Calculations on a Σ13(134) grain boundary in Rh with P in hole 1 with r2SCAN (our DFT code, on a learned potential's structure) yield a specific GB resistivity γ of 0.507 fΩ m².

Calculations on the Cu Σ9(114) GB containing interstitial S at site 1, interstitial C at site 3, a loose-site Cu vacancy and a tight-site S substitution with r2SCAN (our DFT code, on a learned potential's structure) yield a specific GB resistivity γ of 1.233 fΩ m².

Calculations on Mo Σ3(111) GB + V_Mo (loose site) with LDA (SIESTA, on a learned potential's structure, single-ζ) yield a specific GB resistivity γ of 0.696 fΩ m².

Calculations on a Σ3(111) twin boundary in molybdenum with sulfur atoms occupying interstitial positions 1 and 3 with LDA (CP2K, on a learned potential's structure, grid ry: 600, mesh ang: 28, transmission mesh ang: 130) yield a specific GB resistivity γ of 1.816 fΩ m².

Calculations on a Σ3(111) boundary in copper with one atom removed from the tightest site per 4-fold cell with LDA (CP2K, on a learned potential's structure, mesh ang: 28, transmission mesh ang: 130) yield a specific GB resistivity γ of 0.176 fΩ m².

Calculations on a Ru (21-30) grain boundary with co-segregated S (interstitial position 1) and O (interstitial position 3) with LDA (CP2K, on a learned potential's structure, mesh ang: 28, transmission mesh ang: 130) yield a specific GB resistivity γ of 1.113 fΩ m².

Calculations on the S-doped Σ3(111) Cu grain boundary (dopant on the compressed Cu site, large-volume Cu site vacant, 4-fold supercell) with r2SCAN (our DFT code, on a learned potential's structure, transmission mesh ang: 130) yield a specific GB resistivity γ of 0.736 fΩ m².

Calculations on a Σ5(310) grain boundary in Cu (structure 2) with O at interstitial site 3 with r2SCAN (our DFT code, on a learned potential's structure, lead ang: 30, transmission mesh ang: 160) yield a specific GB resistivity γ of 0.777 fΩ m².

Calculations on a Σ17(334) grain boundary in Mo with S substituted at the loose site and C at the tight site with r2SCAN (our DFT code, on a learned potential's structure, cutoff ev: 550, lead ang: 30, mesh ang: 32, transmission mesh ang: 180) yield a specific GB resistivity γ of 1.134 fΩ m².

Calculations on the Σ5(310) grain boundary of Cu doped interstitially with C at site 2 with r2SCAN (CP2K, on a learned potential's structure, mesh ang: 28, transmission mesh ang: 130) yield a specific GB resistivity γ of 0.614 fΩ m².

Calculations on a Σ5(310) grain boundary in Cu with C in hole 1 and O in hole 3 and C for its roomy atom with r2SCAN (our DFT code, on a learned potential's structure) yield a specific GB resistivity γ of 3.496 fΩ m².

With LDA (SIESTA, on a learned potential's structure, basis: double-ζ polarised, mesh ang: 28, transmission mesh ang: 130), we obtain for a Σ19(116) grain boundary in Mo with O for its roomy atom a specific GB resistivity γ of 0.967 fΩ m².